C15 HfW2; GGA-PBE; density of states within about 0.4 eV of the Fermi level 0.442 states/eV per atom
trigonal WSSe in P-3m1, trigonal, Br replacing Se, 1-in-8 replacement; MS2 (remark: doubtful: it includes the strain energy of another functional's geometry); substitution energy 1.73 eV
tetragonal MoCrAl in I4mm, tetragonal; GGA-PBE (remark: doubtful: it includes the strain energy of another functional's geometry); energy of formation -0.10 eV/atom
orthorhombic PtPdGe2(010) surface in Pmc2_1, orthorhombic, film 18.5 angstroms in thickness; AM05 (remark: doubtful: it includes the strain energy of another functional's geometry); surface energy 1.90 J/m2